Simulation summary

When Nb₅Rh₆Ga (Immm) is calculated with r²SCAN, the single-crystal elastic constant C11 is 291 GPa, the single-crystal elastic constant C12 is 202 GPa, the single-crystal elastic constant C13 is 188 GPa, the single-crystal elastic constant C22 is 346 GPa, the single-crystal elastic constant C23 is 179 GPa and the single-crystal elastic constant C33 is 324 GPa.
When GaTa₂V₂Se₈ (Imm2) is calculated with r²SCAN, the single-crystal elastic constant C44 is 44.4 GPa, the single-crystal elastic constant C55 is 45.8 GPa and the single-crystal elastic constant C66 is 33.3 GPa.
We ran r²SCAN on ammonium beryllium phosphate (Pna2₁) and found that its single-crystal elastic constant C11 is 93.6 GPa, its single-crystal elastic constant C12 is 52.7 GPa, its single-crystal elastic constant C13 is 54.9 GPa, its single-crystal elastic constant C22 is 119 GPa, its single-crystal elastic constant C23 is 27.6 GPa and its single-crystal elastic constant C33 is 133 GPa.
When PtCu4Ga (P-3m1) is calculated with r²SCAN (remark: elastically unstable), the single-crystal elastic constant C11 is 258 GPa, the single-crystal elastic constant C12 is 132 GPa, the single-crystal elastic constant C13 is 106 GPa, the single-crystal elastic constant C33 is 338 GPa, the single-crystal elastic constant C44 is 13.8 GPa and the single-crystal elastic constant C14 is -32.0 GPa.